Sc2S (space group P-3m1)
functional: AM05
electronic DOS in a window of about ±0.2 eV centered on the Fermi energy: 0.941 states/eV per atom
⟨v_F⟩: 2.171 10⁵ m/s